Simulation summary

RPBE gives wurtzite BP (+1% (0001) biaxial strain) (remark: doubtful) a CBM effective mass of 0.32 m_0. Measurements on unstrained BP (zincblende, F-43m) find an electron mass of 0.67 m_e (300 K).

DFT (PBE) predicts that GaAl2P3 (P3m1) (on the lattice of GaAl2As3) has a mean nearest-neighbour distance of 2.481 angstrom and a mean bond length between the P site and its 4 nearest neighbours of 2.484 angstrom.